Computed values

With r²SCAN, we obtain for the zirconium chromium germanide ZrCr3Ge2 (#194) a Ge quadrupolar coupling magnitude of 23.4 MHz and a highest Ge NQR frequency of 3.90 MHz.
Calculations on KInGe (P4/nmm) with r²SCAN yield an In quadrupolar coupling magnitude of 99.9 MHz, a highest In NQR frequency of 16.7 MHz, a zz component of the Ge electric-field-gradient tensor in its principal axis system of -3.45 ×10²¹ V/m², a quadrupole asymmetry parameter for germanium of 0.00, a Ge quadrupolar coupling magnitude of 16.3 MHz and a highest Ge NQR frequency of 2.72 MHz.